{"formula": "In2AlGaP2As2", "sg": "Pm, No. 6", "xc": "RPBE", "energy of mixing ΔE_mix (reference states: InGaPAs and InAlPAs, both in space group Pmn21) [meV per atom]": 0.671}